Computed values

## InAlB2P4 (space group Pmm2, #25)
PBEsol+D3 results
remark: doubtful
conduction-band effective mass: 0.51 m₀

## AlLaNi2As2 (space group P-3m1, #164)
hybrid DFT (HSE06) results
lowest optical phonon frequency at Γ (imaginary shown as negative): 61.78 cm^-1

## Na3As (space group Pm-3m)
r2SCAN+SOC results
formation enthalpy: -0.39 eV/atom
experiment: Na3As (P63/mmc): formation enthalpy = -205 kJ/mol (single crystal, 298.15 K)

## Ta3In (space group P4/mmm, #123), (100) plane strained biaxially by -1.2%
HISS+SOC results
mean atomic volume: 18.3 Å³/atom

## RbKAu4P2 (space group I-4, #82)
DFT (PBEsol) results
Debye temperature from elastic wave velocities: 94.27 K

## WTiMo2Te8 (space group Pmm2), at 1 GPa
rVV10 results
remark: without LO-TO splitting
ω_max(Γ): 270 cm^-1

## Ni2CuAl (space group P4/mmm, #123)
DFT (PBEsol) results
C13: 163.8 GPa
C33: 240.8 GPa
C44: 142.7 GPa
direction-averaged ω_p: 3.901 eV
in-plane Drude plasma frequency: 3.396 eV
c-axis Drude plasma frequency: 4.753 eV

## GaAl2B2N5 (space group Cm, #8)
r2SCAN+D3(BJ)-ATM results
lowest optical phonon frequency at Γ (imaginary shown as negative): 182.2 cm^-1
mean electronic dielectric constant ε_∞: 4.754
zero-frequency electronic refractive index (directional average): 2.180